Calculated properties

With GGA-PBEsol, we obtain for BaAgF6 (space group C2/m) a min. optical phonon freq. at Γ (imag. as negative) of 21.45 cm-1.